{"formula": "BiLi2K", "sg": "Pmmn, No. 59", "xc": "r2SCAN", "formation energy [eV per atom]": -0.61}
{"formula": "GaZnLa", "sg": "P6_3/mmc, No. 194", "xc": "PET-OMat-S (machine-learned potential)", "remark": "without LO-TO splitting", "highest zone-center phonon frequency [cm⁻¹]": 189}